At the HSE06 level, tetragonal CaCu<sub>2</sub>S<sub>4</sub>Si (space group I-42m) (+1.6% uniaxial deformation along [100], cell otherwise fixed) shows a computed band gap of 3.0 eV.